First-principles data

La2ReO5N (No. 7); r2SCAN; magnetic moment: 0.0 μB per atom
LiTlO2 (No. 122); r2SCAN; magnetic moment: 0.0 μB per atom